With SCAN, we obtain for CuPt-ordered In2PAs(11-20) (space group R3m) (6.3 Å thick) an EA of 4.5 eV.